{"formula": "titanium carbide (TiC)", "sg": "P-6m2, #187", "xc": "WC", "density of states within about 0.2 eV of the Fermi level [states/eV per atom]": 0.198, "mean Fermi velocity [10⁵ m/s]": 2.446}
{"formula": "vanadium molybdenum silicide (VMo5Si2)", "sg": "P-4m2, #115", "case": "in the VMo5Ge2 lattice", "xc": "HSE06", "density of states within about 0.2 eV of the Fermi level [states/eV per atom]": 0.392}
{"formula": "Mn4Fe2GeSi", "sg": "P-4m2", "case": "-2.4% biaxial strain in the (001) plane", "xc": "GGA-PBEsol", "remark": "doubtful", "density of states within about 0.2 eV of the Fermi level [states/eV per atom]": 0.439, "spin polarisation near the Fermi level [%]": 59.98, "largest spin moment on one atom [μB]": 2.319, "energy relative to the unstrained cell [meV/atom]": 14.27, "mean in-plane stress, positive in tension [GPa]": -8.551}
{"formula": "europium manganese hydride (Eu2MnH6)", "sg": "P-3m1, #164", "case": "in the Eu2MgH6 lattice", "xc": "r²SCAN", "density of states within about 0.2 eV of the Fermi level [states/eV per atom]": 0.354, "spin polarisation near the Fermi level [%]": 4.91, "largest spin moment on one atom [μB]": 6.589}
{"formula": "titanium tin nitride (Ti2SnN)", "sg": "P63/mmc, #194", "xc": "GGA-PBEsol", "density of states within about 0.2 eV of the Fermi level [states/eV per atom]": 0.729}
{"formula": "NpPt", "sg": "Cmcm", "case": "+1% biaxial strain in the (001) plane", "xc": "LDA", "density of states within about 0.2 eV of the Fermi level [states/eV per atom]": 3.982, "mean Fermi velocity [10⁵ m/s]": 0.984, "spin polarisation near the Fermi level [%]": 83.61, "largest spin moment on one atom [μB]": 3.384}
{"formula": "intermetallic NiAl4", "sg": "I4/m, #87", "xc": "LDA", "density of states within about 0.2 eV of the Fermi level [states/eV per atom]": 0.411}
{"formula": "Hf2ScN", "sg": "P63/mmc", "xc": "AM05", "density of states within about 0.2 eV of the Fermi level [states/eV per atom]": 1.023}
{"formula": "intermetallic Fe3Co3Pt2", "sg": "Fmmm, #69", "xc": "GGA-PBEsol", "density of states within about 0.2 eV of the Fermi level [states/eV per atom]": 1.004, "spin polarisation near the Fermi level [%]": -44.07, "largest spin moment on one atom [μB]": 2.711}
{"formula": "ErPdAs", "sg": "F-43m", "xc": "PBEsol+SOC", "density of states within about 0.2 eV of the Fermi level [states/eV per atom]": 2.475, "largest spin moment on one atom [μB]": 2.492, "largest orbital moment on one atom, in size [μB]": 3.351}
{"formula": "intermetallic YAu4Ga", "sg": "Cmmm, #65", "case": "in the YCu4Ga lattice", "xc": "rMS-RPBEl", "density of states within about 0.2 eV of the Fermi level [states/eV per atom]": 0.437}
{"formula": "intermetallic Co3CuAl4", "sg": "Pmmm, #47", "case": "in the Rh3CuAl4 lattice", "xc": "r²SCAN", "density of states within about 0.2 eV of the Fermi level [states/eV per atom]": 0.292, "spin polarisation near the Fermi level [%]": 16.34, "largest spin moment on one atom [μB]": 1.100}